Simulation summary

initially bare Nb(110), after adsorbing 1.1 H per nm², reaction H(g) → H(surface), 0.92 nm² cell by RPBE//r2SCAN+rVV10 (remark: r2SCAN+rVV10 missed its lab check) -> mean reaction energy between zero coverage and this coverage -3.10 eV
clean Au(111) surface after uptake of 1.1 Cl atoms/nm², reaction 1/2 Cl2(g) → Cl(surface), 0.87 nm² cell by RPBE//r2SCAN+rVV10 (remark: r2SCAN+rVV10 missed its lab check) -> mean reaction energy between zero coverage and this coverage -0.55 eV
initially bare monoclinic WO3(001), after replacing 2.8 O per nm² by 2 F each, reaction O(surface) + F2(g) → 2 F(surface) + 1/2 O2(g), 1.08 nm² cell by rev-vdW-DF2//r2SCAN+rVV10 (remark: not checked against measurements) -> mean reaction energy between zero coverage and this coverage -3.70 eV
Ge(100)-(2×1), with one Cl on each dimer atom, after replacing 1.6 Cl per nm² by F, reaction Cl(surface) + 1/2 F2(g) → F(surface) + 1/2 Cl2(g), 1.28 nm² cell by rev-vdW-DF2//r2SCAN+rVV10 (remark: r2SCAN+rVV10 missed its lab check on metals) -> mean reaction energy between zero coverage and this coverage -1.47 eV
initially bare Cu(100), after adsorbing 1.0 F per nm², reaction HF(g) → F(surface) + 1/2 H2(g), 1.01 nm² cell by rev-vdW-DF2//r2SCAN+rVV10 (remark: r2SCAN+rVV10 missed its lab check) -> mean reaction energy between zero coverage and this coverage -0.26 eV
initially bare diamond(100), with symmetric dimers (2×1), after adsorbing 1.0 HF per nm², reaction HF(g) → HF(surface, split or whole), 1.01 nm² cell by RPBE//r2SCAN+rVV10 (remark: r2SCAN+rVV10 missed its lab check on metals; r2SCAN+rVV10's magnetism here may be an artefact) -> mean reaction energy between zero coverage and this coverage -2.71 eV
rearranged form of fluorinated hexagonal La2O3(0001), with F, after replacing 5.0 O per nm² by 2 F each, reaction O(surface) + F2(g) → 2 F(surface) + 1/2 O2(g), 1.20 nm² cell by HSE06//r2SCAN+rVV10 (remark: not checked against measurements) -> mean reaction energy between zero coverage and this coverage -5.40 eV
clean W(110) surface after uptake of 3.5 Br atoms/nm², reaction Br(g) → Br(surface), 0.85 nm² cell by RPBE//r2SCAN+rVV10 (remark: r2SCAN+rVV10 missed its lab check) -> mean reaction energy between zero coverage and this coverage -3.25 eV
clean Ir(111) surface after uptake of 3.9 O atoms/nm², reaction H2O(g) → O(surface) + H2(g), 0.76 nm² cell by r2SCAN+rVV10 (remark: this method missed its lab check) -> mean reaction energy between zero coverage and this coverage 0.56 eV
(000-1) face of 4H-SiC with one H on each top C atom, after adsorbing 6.1 HCl units per nm², reaction HCl(g) → HCl(surface, split or whole), 0.98 nm² cell by HSE06//r2SCAN+rVV10 (remark: r2SCAN+rVV10 missed its lab check on metals; a rebuilt layer, which a real surface needn't reach; on the hexagonally stacked one of this polytype's two terraces) -> mean reaction energy between zero coverage and this coverage -0.38 eV, avg. reaction energy, initial coverage 4.1 nm⁻², final coverage as stated -0.33 eV
originally adsorbate-free Si(111) in the (2×2) adatom/rest-atom reconstruction, with 3.9 Br nm⁻² added by adsorption, reaction Br(g) → Br(surface), 1.53 nm² cell by HSE06//r2SCAN+rVV10 (remark: r2SCAN+rVV10 missed its lab check on metals) -> mean reaction energy between zero coverage and this coverage -3.45 eV
SiO2(0001) α-quartz slab, initially clean with siloxane termination, following replacement of oxygen by chlorine (0.7 O nm⁻², 2 Cl for each), reaction O(surface) + 2 HCl(g) → 2 Cl(surface) + H2O(g), 1.44 nm² cell by HSE06//r2SCAN+rVV10 (remark: not checked against measurements; a rebuilt layer, which a real surface needn't reach) -> mean reaction energy between zero coverage and this coverage -0.08 eV
initially unpassivated InP(110) with bromine adsorbed to an areal density of 12.2 atoms/nm², reaction Br(g) → Br(surface), 1.47 nm² cell by r2SCAN+rVV10 (remark: this method missed its lab check on metals; a rebuilt layer, which a real surface needn't reach) -> mean reaction energy between zero coverage and this coverage -2.59 eV
clean Mo(211) surface after uptake of 6.2 N atoms/nm², reaction NH3(g) → N(surface) + 3/2 H2(g), 0.97 nm² cell by r2SCAN+rVV10 (remark: this method missed its lab check; r2SCAN+rVV10's magnetism here may be an artefact) -> mean reaction energy between zero coverage and this coverage -0.70 eV
pristine a-Al2O3 after substitution of S for 7.2 O/nm², reaction O(surface) + H2S(g) → S(surface) + H2O(g), 1.11 nm² cell by HSE06//r2SCAN+rVV10 (remark: not checked against measurements; a rebuilt layer, which a real surface needn't reach; one patch of a glass that a learned potential made) -> mean reaction energy between zero coverage and this coverage 0.58 eV, avg. reaction energy, initial coverage 5.4 nm⁻², final coverage as stated 0.75 eV
initially bare Rh(100), after adsorbing 3.5 Br per nm², reaction 1/2 Br2(g) → Br(surface), 1.15 nm² cell by RPBE//r2SCAN+rVV10 (remark: r2SCAN+rVV10 missed its lab check) -> mean reaction energy between zero coverage and this coverage -1.82 eV, avg. reaction energy, initial coverage 0.9 nm⁻², final coverage as stated -1.80 eV
reconstructed SrO-terminated tetragonal SrTiO3(001) after hydroxylation, with bridging OH on two Sr and lattice OH, in which 0.8 OH per nm² have been replaced by F, reaction OH(surface) + 1/2 F2(g) → F(surface) + 1/2 O2(g) + 1/2 H2(g), 1.21 nm² cell by rev-vdW-DF2//r2SCAN+rVV10 (remark: not checked against measurements) -> mean reaction energy between zero coverage and this coverage -1.04 eV
CoSi2(111) with an Si-Co-Si surface trilayer, originally bare, with an adsorbed O density of 12.8 atoms nm⁻², reaction O(g) → O(surface), 1.10 nm² cell by r2SCAN+rVV10 (remark: not checked against measurements; a rebuilt layer, which a real surface needn't reach) -> mean reaction energy between zero coverage and this coverage -6.97 eV
initially unpassivated TiN(100) with iodine adsorbed to an areal density of 2.8 atoms/nm², reaction 1/2 I2(g) → I(surface), 0.71 nm² cell by RPBE//r2SCAN+rVV10 (remark: not checked against measurements) -> mean reaction energy between zero coverage and this coverage -1.32 eV, avg. reaction energy, initial coverage 1.4 nm⁻², final coverage as stated -1.15 eV
initially unpassivated ZrN(100) with hydrogen adsorbed to an areal density of 28.6 atoms/nm², reaction H(g) → H(surface), 0.84 nm² cell by r2SCAN+rVV10 (remark: not checked against measurements; a rebuilt layer, which a real surface needn't reach) -> mean reaction energy between zero coverage and this coverage -2.43 eV
initially bare Pd(111), after adsorbing 22.9 F per nm², reaction HF(g) → F(surface) + 1/2 H2(g), 0.79 nm² cell by RPBE//r2SCAN+rVV10 (remark: r2SCAN+rVV10 missed its lab check; a rebuilt layer, which a real surface needn't reach; r2SCAN+rVV10's magnetism here may be an artefact) -> mean reaction energy between zero coverage and this coverage 1.13 eV
initially unpassivated NbN(100) with hydrogen adsorbed to an areal density of 1.3 atoms/nm², reaction H(g) → H(surface), 0.78 nm² cell by RPBE//r2SCAN+rVV10 (remark: not checked against measurements) -> mean reaction energy between zero coverage and this coverage -2.15 eV
hydroxylated monoclinic ZrO2(001), with 7.5 bridging OH per nm², after replacing 5.6 OH per nm² by Br, reaction OH(surface) + HBr(g) → Br(surface) + H2O(g), 1.07 nm² cell by RPBE//r2SCAN+rVV10 (remark: not checked against measurements) -> mean reaction energy between zero coverage and this coverage 0.08 eV, avg. reaction energy, initial coverage 3.7 nm⁻², final coverage as stated 0.22 eV
F-modified GaN(0001) surface (3 F per 4 top Ga) after exchanging 2.9 N per nm² for 3 F each, reaction N(surface) + 3/2 F2(g) → 3 F(surface) + 1/2 N2(g), 1.05 nm² cell by HSE06//r2SCAN+rVV10 (remark: not checked against measurements; a rebuilt layer, which a real surface needn't reach; the polar slab has an unscreened field) -> mean reaction energy between zero coverage and this coverage -9.98 eV